Formula	System	Functional	Remark	Shortest Si-Si bond distance [angstrom]	max. Si-Si bond distance [angstrom]	Bond length between surface Si and adsorbate Al [angstrom]
H-terminated Si(100)-(2×1) (one H per dimer atom)	surface Si atom (bonded to 3 Si, and to Al of the adsorbate; level with the adsorbate-free surface's top heavy atom) beside the adsorbed product of the step Si-H* + AlMe3 → Si-AlMe2* + CH4, areal coverage of 0.85 per square nanometer	r2SCAN+rVV10	the product may have lower forms	2.36	2.42	2.45